Computed values

When a P dopant on a Se site (3-fold site) in Sb3Se4 in R-3m, No. 166 (substitution level 1/16) is calculated with r²SCAN, the DOS within ~0.4 eV of E_F is 0.354 states/eV per atom.
We ran HSE06 on neutral interstitial Pd in SrPd6In6 in C2/m, No. 12 (supercell of 26 atoms) and found that its DOS within ~0.4 eV of E_F is 0.360 states/eV per atom.
We ran LDA on a Sn dopant on a Sb site in Sr2Rh5Sb4 in Fmmm, No. 69 (substitution level 1/12) and found that its DOS within ~0.4 eV of E_F is 0.562 states/eV per atom.
When an Al dopant on a Ge site (site 1 of 3) in La2Ni3RhGe4 in C222, No. 21 (substitution level 1/12) is calculated with r²SCAN, the DOS within ~0.4 eV of E_F is 0.584 states/eV per atom.
We ran HSE06 on a neutral Sb-on-Ag antisite in BaPdAgSb2 in P4/nmm (30-atom cell) and found that its DOS within ~0.4 eV of E_F is 0.325 states/eV per atom.
When Fe substituting for Co in CsCoCl3 in P63/mmc (1 in 6) is calculated with WC, the DOS within ~0.4 eV of E_F is 0.639 states/eV per atom, the spin polarization P close to the Fermi level is -93.21 %, the total spin magnetic moment of the cell is 19 Bohr magnetons and the largest single-site spin moment (m_max) is 3.612 Bohr magnetons.
When a Sb dopant on a Sn site in CaZnSn in P63mc, No. 186 (substitution level 1/8) is calculated with GGA-PBEsol, the DOS within ~0.4 eV of E_F is 0.240 states/eV per atom.
We ran HSE06 on a neutral Ni vacancy in SrNiSi in P4/nmm, No. 129 (supercell of 24 atoms) and found that its DOS within ~0.4 eV of E_F is 0.447 states/eV per atom.
When Cu substituting for Co in Ta4RhCo in P4/mcc (1 in 4) is calculated with HSE06, the DOS within ~0.4 eV of E_F is 0.608 states/eV per atom.
When VRhNi2 in P4/mmm, No. 123 is calculated with GGA-PBEsol, the DOS within ~0.4 eV of E_F is 1.096 states/eV per atom, the Voigt–Reuss–Hill shear modulus is 128.4 GPa, the E_VRH is 329.7 GPa, the elastic stiffness coefficient c11 is 373.1 GPa, the elastic stiffness coefficient c12 is 207.7 GPa and the elastic stiffness coefficient c13 is 189.1 GPa.
We ran HISS on ZrIr3B4 in P63/m, No. 176 and found that its DOS within ~0.4 eV of E_F is 0.200 states/eV per atom.
We ran r2SCAN+D3(BJ)-ATM on Zn substituting for Al in Ca3Al2Si2 in C2/m (1 in 10) and found that its DOS within ~0.4 eV of E_F is 0.271 states/eV per atom.
We ran HSE06 on Zr10FeSb5 in C2, No. 5 and found that its DOS within ~0.4 eV of E_F is 0.543 states/eV per atom and its largest single-site spin moment (m_max) is 3.161 Bohr magnetons.
We ran GAM on an In dopant on an Au site (next to 10 Ag and 2 Au) in Au3Ag7 in P-1, No. 2 (substitution level 1/9) and found that its DOS within ~0.4 eV of E_F is 0.256 states/eV per atom.
When a neutral Sr-on-La antisite (site 3 of 3) in SrLa3Ti4O12 in Pmm2, No. 25 (supercell of 40 atoms) is calculated with r²SCAN, the DOS within ~0.4 eV of E_F is 0.342 states/eV per atom.
We ran vdW-DF-cx on a Te dopant on a Cu site in infinite-layer SrCuO2 (substitution level 1/8) (remark: doubtful: the average over energy may be far from the value at the Fermi level itself, and can even change the other way) and found that its DOS within ~0.4 eV of E_F is 0.154 states/eV per atom.
We ran HSE06 on an Er dopant on a Ti site in C54-titanium disilicide (substitution level 1/12) and found that its DOS within ~0.4 eV of E_F is 0.304 states/eV per atom, its spin polarization P close to the Fermi level is -0.23 %, its total spin magnetic moment of the cell is 3.05 Bohr magnetons and its largest single-site spin moment (m_max) is 3.034 Bohr magnetons.
When an Au dopant on an Ag site (site 2 of 2) in AgAl5 in P3m1, No. 156 (substitution level 1/8) is calculated with TM, the DOS within ~0.4 eV of E_F is 0.370 states/eV per atom.
When a Ga dopant on a Si site (site 5 of 6) in Ti3VSi8 in C2, No. 5 (substitution level 1/24) is calculated with rev-vdW-DF2, the DOS within ~0.4 eV of E_F is 0.357 states/eV per atom.
We ran r²SCAN on a neutral Pt vacancy in ZrPtSi2 in P21/m, No. 11 (supercell of 32 atoms) and found that its DOS within ~0.4 eV of E_F is 0.271 states/eV per atom.
We ran AM05 on a neutral Ga vacancy (6-fold site) in Ca3Cu2Ga9 in C2/m, No. 12 (supercell of 28 atoms) and found that its DOS within ~0.4 eV of E_F is 0.310 states/eV per atom.
When a neutral Ca vacancy in CaRuCoSi2 in I-4m2, No. 119 (supercell of 25 atoms) is calculated with GGA-PBEsol, the DOS within ~0.4 eV of E_F is 0.513 states/eV per atom.
When Mg3Si2 in P4/mbm, No. 127 is calculated with HSE06, the DOS within ~0.4 eV of E_F is 0.215 states/eV per atom.
We ran GGA-PBEsol on KV2Br5Cl in Cm, No. 8 and found that its DOS within ~0.4 eV of E_F is 0.680 states/eV per atom, its spin polarization P close to the Fermi level is 100 %, its largest single-site spin moment (m_max) is 2.174 Bohr magnetons and its mixing energy relative to KV2Cl6 and KV2Br6 in the P-31m structure is 0.284 meV atom⁻¹.